DFT results

With r2SCAN-L, we obtain for Ta4NbMo5 (P4/mmm) (remark: doubtful: it includes the strain energy of another functional's geometry) an E_form of -0.18 eV per atom.